First-principles data

CaPdSb (F-43m)
functional: r2SCAN
formation energy: -0.90 eV/atom

LiScB2C2 (P-3m1)
functional: r2SCAN
magnetization M: 0.00 Bohr magnetons per atom

KNa2GaO3 (Pnma)
functional: r2SCAN
formation energy: -1.82 eV/atom

Ruddlesden-Popper Sr2MoO4
functional: r²SCAN+rVV10
V/N: 14.0 Å3/atom

K2AgVO5 (P21/m)
functional: HSE06
calculated band-gap energy: 2.77 eV

AgCa2YS4 (Cmmm)
functional: r²SCAN, of the electrons alone, at long wavelengths
refractive index (RI): 2.361
birefringence: 0.027

K2Li(SCN)3 (Pna21)
functional: r2SCAN
hydrostatic piezoelectric strain constant: 1.1 pC/N
lowest principal piezoelectric d coefficient (E ∥ polar axis): -1.5 pC/N
maximum shear-mode piezoelectric charge coefficient: 3.3 pC/N
largest squared coupling factor of the thickness-shear mode: 0.2 %

elpasolite cesium sodium yttrium chloride
functional: r²SCAN, of the electrons alone, at long wavelengths
birefringence: 0.000
refractive index (RI): 1.642

NaNbS2 (P63/mmc)
functional: r2SCAN
ρ: 4.20 g cm⁻³
E_compound − E_competing phases: 6 meV/atom
crystal binding energy relative to isolated atoms: 4.78 eV/atom

α-zinc pyrovanadate (C2/c)
functional: r²SCAN+rVV10
formation energy: -2.26 eV/atom

LaAl2Ge2 (P-3m1), element: Ge
functional: PBEsol, harmonic
PBEsol rms displacement of Ge along one axis at 298 K: 0.088 Å

ScFeRh2 (Fm-3m)
functional: r2SCAN
maximum magnetic moment on an individual atom: 3.53 Bohr magnetons
μ0M: 0.90 T
absolute spin polarisation at the Fermi level: 57 %
min(E_non-FM) − EFM: 41.2 meV per magnetic atom

Rb3GaTe3 (P63/m)
functional: r2SCAN
V/N: 49.9 Å3/atom

YTe (yttrium monotelluride) (P63/mmc)
functional: r2SCAN
magnetization M: 0.00 Bohr magnetons per atom

Sr2ScTaO6 (P21/c)
functional: r2SCAN
formation energy: -3.50 eV/atom

zinc-blende magnesium sulphide
functional: r²SCAN+rVV10
εs: 6.2
lab value: MgS (rock salt, Fm-3m): static permittivity = 11

Cr4NiH5 (I-4m2)
functional: a learned potential, on a structure that the potential relaxed and DFT didn't
MLIP-relaxed volume (no DFT relaxation): 7.54 Å3/atom
ΔEf with both energy and relaxation from an ML potential instead of DFT: 0.119 eV/atom
MLIP energy above competing phases (MLIP-relaxed structure, no DFT relaxation): 130 meV/atom

Rh3InPb2 (P6/mmm)
functional: r²SCAN+rVV10
ρ: 11.47 g cm⁻³
E_compound − E_competing phases: 42 meV/atom
crystal binding energy relative to isolated atoms: 4.61 eV/atom
electronic density of states at the Fermi level N(EF): 0.50 per eV per atom

RbAgCrO4 (Cmcm)
functional: HSE06
calculated band-gap energy: 2.80 eV

KGeI3 (Cc)
functional: r²SCAN+rVV10
largest e33 over all crystal orientations: 1.46 C m⁻²
maximum longitudinal piezoelectric strain coefficient: 129.9 pC/N
highest longitudinal piezoelectric g constant: 375.7 mV m/N
maximum shear-mode piezoelectric charge coefficient: 140.2 pC/N
hydrostatic piezoelectric strain constant: 81.3 pC/N
largest squared coupling factor of the longitudinal thickness mode: 44.9 %

Sc3Ga5O12 (P21)
functional: r2SCAN
ρ: 5.01 g cm⁻³
E_compound − E_competing phases: 20 meV/atom
crystal binding energy relative to isolated atoms: 5.75 eV/atom

ZrNBr (Pmmn)
functional: r²SCAN+rVV10
remark: or more
m*e along the heaviest axis: 50 m₀

CoNiBeSi (R-3m)
functional: r2SCAN
bulk elastic modulus: 217 GPa

ZrCuGe (Pnma)
functional: r2SCAN
magnetization M: 0.00 Bohr magnetons per atom